When ZrSiO4 (Imm2) (+1.2% shear strain between [100] and [001]) is calculated with rigid-ion Morse (force field), the strain energy Es is 0.166 meV atom⁻¹ and the shear stress σs is 0.178 GPa.
When intermetallic NiCu5 (P4/mmm) (+1% strain applied along the [100] axis) is calculated with MEAM (force field), the strain energy Es is 0.548 meV atom⁻¹ and the tension-positive uniaxial stress is 1.474 GPa.
When Ba2ZrTiO6 (barium zirconium titanium oxide) (P4/mmm) ((100) plane strained biaxially by +2%, remaining dimensions unchanged) is calculated with PBEsol, the strain energy Es is 12.89 meV atom⁻¹ and the avg. in-plane stress (+ = tension) is 7.404 GPa.
We ran rev-vdW-DF2 on PbZnBiCl (lead zinc bismuth chloride) (P-6m2) ((0001) plane strained biaxially by +2%, remaining dimensions unchanged) (remark: doubtful) and found that its strain energy Es is 4.197 meV atom⁻¹.